{"formula": "HfTaNb₂C₄", "sg": "No. 119", "xc": "DFT (r2SCAN)", "bulk elastic modulus [GPa]": 302}
{"formula": "niobium diarsenide (NbAs₂)", "sg": "No. 12", "xc": "DFT (PBEsol)", "bulk elastic modulus [GPa]": 139}
{"formula": "VNbC₂", "sg": "No. 187", "xc": "DFT (r2SCAN)", "bulk elastic modulus [GPa]": 246}
{"formula": "TaVC", "sg": "No. 156", "xc": "PET-OMat-S (machine-learned potential)", "bulk elastic modulus [GPa]": 221}
{"formula": "TaMo₂", "sg": "No. 139", "case": "on the lattice of WMo2", "xc": "PET-OMAD-S (machine-learned potential)", "bulk elastic modulus [GPa]": 269}
{"formula": "Hf₂TiNbN₄", "sg": "No. 119", "xc": "DFT (PBEsol)", "bulk elastic modulus [GPa]": 295}
{"formula": "YCdGe", "sg": "No. 194", "xc": "DFT (PBEsol)", "bulk elastic modulus [GPa]": 76}
{"formula": "L21 TiCu₂In", "xc": "PET-OMAD-S (machine-learned potential)", "bulk elastic modulus [GPa]": 125}
{"formula": "antifluorite lithium sulfide", "sg": "No. 225", "case": "at 20 GPa", "xc": "PET-OMAD-S (machine-learned potential)", "bulk elastic modulus [GPa]": 125, "measured": "Li2S (Fm-3m) at ambient pressure: bulk modulus = 52 GPa"}
{"formula": "CaZnSbF", "sg": "No. 129", "xc": "DFT (LDA)", "bulk elastic modulus [GPa]": 62}
{"formula": "Mg2Si", "sg": "Fm-3m", "case": "+3% uniaxial strain along [001]", "xc": "DFT (PBEsol)", "bulk elastic modulus [GPa]": 52, "measured": "unstrained Mg2Si (Fm-3m): bulk modulus = 55 GPa"}
{"formula": "B2 RhIn", "xc": "DFT (PBEsol)", "bulk elastic modulus [GPa]": 175}